TaGe2, (0001) film, about 9 Å thick / rSCAN / WF: 4.5 eV